PBEsol, harmonic run on Zr2Ir [I4/mcm] finished: lowest Γ-point optical phonon frequency (PBEsol, negative if imaginary) = 76 cm-1, PBEsol wavenumber of the highest mode at q = 0 with no LO-TO correction = 208 cm-1, PBEsol-calculated frequency of the lowest-lying cell-doubling phonon (negative for an unstable mode) = -36 cm-1, largest imaginary phonon frequency from PBEsol (shown as negative, 0 if none) = -36 cm-1, upper edge of the PBEsol phonon spectrum = 236 cm-1
PBEsol, harmonic run on orthorhombic NaAu2Ga intermetallic [Pnma], element: Na finished: lowest Γ-point optical phonon frequency (PBEsol, negative if imaginary) = 8 cm-1, PBEsol wavenumber of the highest mode at q = 0 with no LO-TO correction = 223 cm-1, PBEsol-calculated frequency of the lowest-lying cell-doubling phonon (negative for an unstable mode) = 21 cm-1, largest imaginary phonon frequency from PBEsol (shown as negative, 0 if none) = 0 cm-1, upper edge of the PBEsol phonon spectrum = 223 cm-1, PBEsol mean phonon frequency ⟨ω⟩ = 115 cm-1
PBEsol, harmonic run on Ba2InSbSe5 [Cmc21] finished: lowest Γ-point optical phonon frequency (PBEsol, negative if imaginary) = 34 cm-1, PBEsol wavenumber of the highest mode at q = 0 with no LO-TO correction = 228 cm-1, PBEsol-calculated frequency of the lowest-lying cell-doubling phonon (negative for an unstable mode) = 22 cm-1, largest imaginary phonon frequency from PBEsol (shown as negative, 0 if none) = 0 cm-1, upper edge of the PBEsol phonon spectrum = 229 cm-1, PBEsol mean phonon frequency ⟨ω⟩ = 109 cm-1